Be1 F4 Pb1 in Pnma
functional: r2SCAN+rVV10
mh* (DOS): 8.0 m_e
valence-band effective DOS at room temperature: 5.6e+20 per cm³
energy offset between the first and second valence bands: 0.00 eV

Cd2 I6 Mg1 in C2/m
functional: r2SCAN+rVV10
mh* (DOS): 3.7 m_e
valence-band effective DOS at room temperature: 1.8e+20 per cm³
energy offset between the first and second valence bands: 0.03 eV

C5H5AgN2O2 in P21/c
functional: r2SCAN+rVV10
mh* (DOS): 8.4 m_e
valence-band effective DOS at room temperature: 6.1e+20 per cm³
energy offset between the first and second valence bands: 0.00 eV

I2 O6 Pd1 in Pbca
functional: r2SCAN+rVV10
mh* (DOS): 10 m_e
valence-band effective DOS at room temperature: 8e+20 per cm³
energy offset between the first and second valence bands: 0.00 eV

CdSn2O2Br2 in C2/m
functional: r2SCAN+rVV10
mh* (DOS): 4.0 m_e
valence-band effective DOS at room temperature: 2e+20 per cm³
energy offset between the first and second valence bands: 0.51 eV

C8H5KO4 in Pca21
functional: r2SCAN+rVV10
mh* (DOS): 8.8 m_e
valence-band effective DOS at room temperature: 6.6e+20 per cm³
energy offset between the first and second valence bands: 0.00 eV

Ti3Se4 in C2/m
functional: HSE06 hybrid DFT
mh* (DOS): 2.3 m_e
valence-band effective DOS at room temperature: 8.8e+19 per cm³

ordered SnSe0.5S0.5 in P21/m
functional: r2SCAN+rVV10
mh* (DOS): 0.53 m_e
valence-band effective DOS at room temperature: 9.7e+18 per cm³
energy offset between the first and second valence bands: 0.24 eV

In2 Te3 in C2/m
functional: r2SCAN+rVV10
mh* (DOS): 1.5 m_e
valence-band effective DOS at room temperature: 4.4e+19 per cm³
energy offset between the first and second valence bands: 0.00 eV

orthorhombic GeS in Pnma
functional: r2SCAN+rVV10
mh* (DOS): 1.2 m_e
valence-band effective DOS at room temperature: 3.4e+19 per cm³
energy offset between the first and second valence bands: 0.56 eV

Cl2 Cu3 O6 Se2 in C2/m
functional: r2SCAN+rVV10
mh* (DOS): 7.2 m_e
valence-band effective DOS at room temperature: 4.8e+20 per cm³
energy offset ΔE to the next same-spin valence band: 0.01 eV

O17 Pb15 Ti1 in Pmm2
functional: r2SCAN+rVV10
mh* (DOS): 2.7 m_e
valence-band effective DOS at room temperature: 1.1e+20 per cm³
energy offset between the first and second valence bands: 0.01 eV

V2O5 in Pnma
functional: r2SCAN+rVV10
mh* (DOS): 9.2 m_e
valence-band effective DOS at room temperature: 7e+20 per cm³
energy offset between the first and second valence bands: 0.00 eV

Ba1 Cl8 Ga2 Hf1 in P2/m
functional: r2SCAN+rVV10
mh* (DOS): 1.4 m_e
valence-band effective DOS at room temperature: 4.2e+19 per cm³
energy offset between the first and second valence bands: 0.48 eV

Cd1 Cl4 V1 in C2/m
functional: r2SCAN+U+rVV10
mh* (DOS): 20 m_e
valence-band effective DOS at room temperature: 2.2e+21 per cm³
energy offset ΔE to the next same-spin valence band: 0.00 eV

Pt2SnS6 in C2/m
functional: r2SCAN+rVV10
mh* (DOS): 3.5 m_e
valence-band effective DOS at room temperature: 1.6e+20 per cm³
energy offset between the first and second valence bands: 0.16 eV

Ag1 As1 Se3 Sn1 in P21/m
functional: r2SCAN+rVV10
mh* (DOS): 1.4 m_e
valence-band effective DOS at room temperature: 4.1e+19 per cm³
energy offset between the first and second valence bands: 0.23 eV

K(NH3)2I in C2/c
functional: r2SCAN+rVV10
mh* (DOS): 6.4 m_e
valence-band effective DOS at room temperature: 4.1e+20 per cm³
energy offset between the first and second valence bands: 0.03 eV

Ir1 Se4 Ta1 in Pmn21
functional: r2SCAN+rVV10
mh* (DOS): 3.0 m_e
valence-band effective DOS at room temperature: 1.3e+20 per cm³
energy offset between the first and second valence bands: 0.00 eV

Dy1 Pa1 S4 in P2/m
functional: r2SCAN+rVV10
mh* (DOS): 2.0 m_e
valence-band effective DOS at room temperature: 6.9e+19 per cm³
energy offset between the first and second valence bands: 0.49 eV

Br3 Cu1 Zn1 in C2/m
functional: r2SCAN+rVV10
mh* (DOS): 5.4 m_e
valence-band effective DOS at room temperature: 3.1e+20 per cm³
energy offset between the first and second valence bands: 0.10 eV

Br2 O2 Pb1 in C2/m
functional: r2SCAN+rVV10
mh* (DOS): 9.0 m_e
valence-band effective DOS at room temperature: 6.7e+20 per cm³
energy offset ΔE to the next same-spin valence band: 0.00 eV

SI2O6 in C2/c
functional: r2SCAN+rVV10
mh* (DOS): 3.8 m_e
valence-band effective DOS at room temperature: 1.8e+20 per cm³
energy offset between the first and second valence bands: 0.15 eV

Pd2S3 in Cmcm
functional: r2SCAN+rVV10
mh* (DOS): 1.3 m_e
valence-band effective DOS at room temperature: 3.6e+19 per cm³
energy offset between the first and second valence bands: 0.53 eV

Ge1 Mg1 S3 in C2/m
functional: r2SCAN+rVV10
mh* (DOS): 2.5 m_e
valence-band effective DOS at room temperature: 1e+20 per cm³
energy offset between the first and second valence bands: 0.02 eV

Bi2 Cl1 S4 Y1 in C2/m
functional: r2SCAN+rVV10
mh* (DOS): 1.1 m_e
valence-band effective DOS at room temperature: 3e+19 per cm³
energy offset between the first and second valence bands: 0.07 eV

H3 P11 in Cm
functional: r2SCAN+rVV10
mh* (DOS): 1.7 m_e
valence-band effective DOS at room temperature: 5.5e+19 per cm³
energy offset between the first and second valence bands: 0.48 eV

ordered ZrSe0.5S1.5 in Pmn21
functional: r2SCAN+rVV10
mh* (DOS): 1.5 m_e
valence-band effective DOS at room temperature: 4.4e+19 per cm³
energy offset between the first and second valence bands: 0.00 eV

Co5 Mg1 Ni1 O12 in P1
functional: r2SCAN+U+rVV10
mh* (DOS): 12 m_e
valence-band effective DOS at room temperature: 1e+21 per cm³
energy offset ΔE to the next same-spin valence band: 0.03 eV

Br2 Cl1 I1 Ti2 in Pmn21
functional: r2SCAN+U+rVV10
mh* (DOS): 12 m_e
valence-band effective DOS at room temperature: 1e+21 per cm³
energy offset ΔE to the next same-spin valence band: 0.00 eV

ErCl3 in C2/m
functional: r2SCAN+rVV10
mh* (DOS): 3.2 m_e
valence-band effective DOS at room temperature: 1.4e+20 per cm³
energy offset between the first and second valence bands: 0.19 eV

AgBr2Cl6 in C2/c
functional: r2SCAN+rVV10
mh* (DOS): 6.9 m_e
valence-band effective DOS at room temperature: 4.6e+20 per cm³
energy offset ΔE to the next same-spin valence band: 0.00 eV